According to RPBE against the same mixture, Lu3Pt5Al6 in Immm (compare: mixture) has a ΔE_RPBE vs. competing-phase mixture of 1 meV atom⁻¹.

At the hybrid DFT (HSE06) level, Rb2PtTe in #63 shows a calculated minimum direct band gap of 2.11 eV.

According to DFT (r2SCAN), Rh3TiTe6 in #163 has a current spin polarisation (positive for majority spin) of -14 %.

According to r²SCAN+rVV10, Cs2KSbF6 in #129 has a heat of formation of -2.85 eV per atom.

According to DFT (r2SCAN), SrHI in #129 has a net magnetic moment μ of 0.00 μ_B/atom.

According to DFT (r2SCAN), Ba2SrY4O9 in R3 has a heat of formation of -3.48 eV per atom.

According to r²SCAN+rVV10, Cs2GdGaSe4 in #70 has a net magnetic moment μ of 0.88 μ_B/atom.

At the DFT (r2SCAN) level, GdLuNi4 in F-43m shows a density ρ of 10.64 g/cm3, a decomposition energy (negative if stable) of 5 meV atom⁻¹, a crystal binding energy relative to isolated atoms of 4.89 eV per atom and an electronic DOS g(EF) of 0.37 per eV per atom.

At the DFT (r2SCAN) level, ordered AuI0.5Cl1.5 in #151 shows a net magnetic moment μ of 0.00 μ_B/atom.

According to DFT (r2SCAN), UNSe in #64 (remark: the crystal is unstable) has an energy release (−ΔE) for reaction with water ice of 1.36 eV per molecule.

At the DFT (PBE) level, Sc2C in #164 shows a volume of 18.1 Å3/atom.

According to DFT (r2SCAN), Au4Ti5N4 in #166 has a density ρ of 11.00 g/cm3, a decomposition energy (negative if stable) of 29 meV atom⁻¹, a crystal binding energy relative to isolated atoms of 5.61 eV per atom and an electronic DOS g(EF) of 0.56 per eV per atom.

According to DFT (r2SCAN), YCo6 in P42/mnm has a heat of formation of -0.05 eV per atom.

At the DFT (r2SCAN) level, AcCdInO4 in #15 shows a net magnetic moment μ of 0.00 μ_B/atom.

According to HSE06 with spin-orbit coupling, NbCoSn half-Heusler has a calculated band gap of 1.41 eV.

At the r²SCAN+rVV10 level, Cu6I5Cl in #156 shows a net magnetic moment μ of 0.00 μ_B/atom.

According to DFT (r2SCAN), monoclinic Dy2O3 in #12 has a density ρ of 9.04 g/cm3 and a decomposition energy (negative if stable) of 29 meV atom⁻¹. In experiments on Dy2O3 (Ia-3), the density is 8.16 g/cm³.

At the DFT (r2SCAN) level, K2TiSiO5 in #12 shows a net magnetic moment μ of 0.00 μ_B/atom.

At the DFT (r2SCAN) level, ordered Cd0.5Zn0.5As2 in #22 shows a density ρ of 5.65 g/cm3 and a crystal binding energy relative to isolated atoms of 2.49 eV per atom.

At the r²SCAN+rVV10 level, half-Heusler YPdBi in #216 shows a volume of 24.6 Å3/atom.

According to r²SCAN+U, Co3O4 in Fd-3m has a density ρ of 6.05 g/cm3. When it is measured, the density is 6.07 g/cm³ (cubic, 298 K).

According to PBE0, KLu(CO3)2 in #15 has a volume of 12.8 Å3/atom.

According to DFT (PBE), CuTa2WS6 in P6322 has a density ρ of 7.52 g/cm3, a decomposition energy (negative if stable) of 35 meV atom⁻¹, a crystal binding energy relative to isolated atoms of 5.53 eV per atom and an electronic DOS g(EF) of 0.32 per eV per atom.

At the HSEsol level, ordered Mg0.8Cd0.2S in #139 shows a heat of formation of -1.42 eV per atom.